Computed values

* GaN, N-H pair (N_i–H_i), charge +1, spin 1/2, about C1 symmetry, nucleus: Ga with 4 N at 1.95 to 1.97 Å, 2.91 Å from the atom with the most spin: DFT-HSE06 (remark: the isotropic part lacks core polarization) gallium-69 hyperfine parameter along the principal axis of weakest coupling -11.5 MHz, intermediate-magnitude principal value of the ⁶⁹Ga hyperfine tensor -13.9 MHz, largest-magnitude principal value of the ⁶⁹Ga hyperfine tensor -14.1 MHz